DFT results

BiSbSnTe₄, two-dimensional (2D) nanosheet | SCAN | computed band gap: 0.31 eV
ordered GaTe₀.₅Se₀.₅, two-dimensional (2D) nanosheet | PBE+D3(BJ) (remark: doubtful: it includes the strain energy of another functional's geometry) | energy of formation: -0.37 eV/atom
IrRu in P6̄m2 | PBEsol | lattice constant a: 2.708 Å | lattice constant c: 4.307 Å | density: 17.81 g/cm³ | mean distance to the nearest neighbour: 2.661 Å | shortest distance between two atoms: 2.661 Å
Ni2Au3Al3 in P4mm, (110) surface, 11.5 Å film | r2SCAN | density of states within about 0.2 eV of the Fermi level: 0.410 states/eV per atom
GeN₄Si₂ in Pm, Sb substitutional on Si (site 3 of 4), dopant: Sb, 8.33% | PBE | computed widest gap near the Fermi level: 1.880 eV | computed gap between filled and empty levels: 0.000 eV
Fe₃Ni₂ in R3̄m | PBE | density of states within about 0.2 eV of the Fermi level: 1.147 states/eV per atom | spin polarisation near the Fermi level: -69.71 % | largest spin moment on one atom: 2.712 μB; vs lab value: Fe0.6Ni0.4 (alloy, Fm-3m): ordered moment = 2.44 μB (polycrystal, for Fe, 298 K, disordered, neutron scattering)
LiNa₂O₆Rh₃(010) slab in C2/m, film thickness 4.7 Å | PBE | work function: 3.57 eV
ReCoP in Pnma, (010) surface, 3.8 Å film | PBEsol | work function: 4.50 eV
alpha-germanium monotelluride(112̄0) slab, film thickness 8.3 Å | RPBE | ionization energy: 4.30 eV
GeO₃Ti, two-dimensional (2D) nanosheet | PBEsol | lattice constant a: 4.982 Å | mean distance to the nearest neighbour: 1.919 Å | height between the outermost atoms: 4.059 Å | mean distance from Ge to its 3 nearest neighbours: 1.959 Å
MgZn3S2Se2 in P3m1, (11-20) surface, 6.0 Å film | r2SCAN+D3(BJ)-ATM | ionization energy: 6.23 eV
Al₂Co₂Ga(112̄0) slab in P3m1, film thickness 6.0 Å | PBEsol | density of states within about 0.2 eV of the Fermi level: 0.946 states/eV per atom
monoclinic tricobalt tetraselenide(001) slab, film thickness 15.8 Å | LDA | density of states within about 0.2 eV of the Fermi level: 0.947 states/eV per atom | spin polarisation near the Fermi level: -2.85 % | largest spin moment on one atom: 0.253 μB
LiNaNbO₆Ta in R3 | PBE (remark: doubtful: it includes the strain energy of another functional's geometry) | energy of formation: -2.59 eV/atom
AlIn₂N₃(010) slab in Imm2, film thickness 20.3 Å | HSE06@PBE | ionization energy: 5.90 eV
B20-type manganese monogermanide(001) slab, film thickness 6.9 Å | LDA | work function: 4.57 eV
gold, film with its surfaces parallel to the (111) planes, ~7 Å thick | PBEsol | work function: 5.23 eV
Mg4ZnO5 in I4/mmm, (110) surface, 4.2 Å film | PBEsol | surface energy: 0.95 J/m2
AsP in R3m | LDA | energy of mixing from As and P in the R-3m structure: 49.11 meV/atom | shear modulus (Hill average): 56.28 GPa | Young's modulus (Hill average): 132.6 GPa | Poisson's ratio (Hill average): 0.178
lanthanum tritelluride in Cmcm, two-dimensional (2D) nanosheet, 1L | vdW-DF-C09 | energy of formation: -1.02 eV/atom
MoPt2-type Pt₂W, neutral W monovacancy, 27-atom cell, Pt-rich growth conditions | PBE (remark: doubtful: it includes the strain energy of another functional's geometry) | defect formation energy: 1.19 eV
PdPtAsI in R3m, sheet, 3 layers | optB88-vdW (remark: doubtful) | work function: 4.96 eV
indium(III) nitride | HSEsol | computed band gap: 0.53 eV; vs lab value: band gap = 0.7 eV (wurtzite, 298 K, approximate)
MnPS3 in C2/m, sheet, 1 layer | LDA (remark: not the ground state; doubtful: it includes the strain energy of another functional's geometry) | energy of formation: -0.30 eV/atom